Computed values

We ran harmonic transition-state theory on r2SCAN+rVV10//rev-vdW-DF2 on CH2C(a) → CH2(a) + C(a) on the rhodium (100) surface (remark: the same calculation in rev-vdW-DF2 missed its lab check on barriers; further bonds break past the saddle) and found that its log10(k_1/s⁻¹), forward step, T = 200 °C is 2.1, its log10(k_1/s⁻¹), forward step, T = 300 °C is 4.0, its log10(k_1/s⁻¹), forward step, T = 400 °C is 5.4 and its lg(k_rev/s⁻¹) at 300 °C, site-normalised, unit coverages is -0.7.
We ran harmonic transition-state theory on RPBE//rev-vdW-DF2 on the reaction Ru(CH2CHCH2)2(cod)* → Ru(CH2CHCH2)(CH2CHCH)(cod)* + H* on Ru(0001) precovered with 7.5 CO per nm² (1.59 nm² cell, cod: 1,5-cyclooctadiene) (remark: may be too fast, as any rise to the separated fragments isn't counted; the reactant is unbound in this method, so this means little) and found that its log10(k_1/s⁻¹), forward step, T = 200 °C is 7.3, its log10(k_1/s⁻¹), forward step, T = 300 °C is 8.3 and its log10(k_1/s⁻¹), forward step, T = 400 °C is 9.0.
When Ir(cyclo[C(CH2CH2)CHCHCHCH])(chd)* dissociation on Ir(100) (forming Ir(chd)* + cyclo[C(CH2CH2)CHCHCHCH]*) (chd: 1,3-cyclohexadiene) is calculated with harmonic transition-state theory on rev-vdW-DF2 (remark: this method missed its lab check on barriers; an adsorbate's ring lies on the surface, and has nearly left its metal), the log10(k_1/s⁻¹), forward step, T = 200 °C is 5.6, the log10(k_1/s⁻¹), forward step, T = 300 °C is 6.9 and the log10(k_1/s⁻¹), forward step, T = 400 °C is 7.8.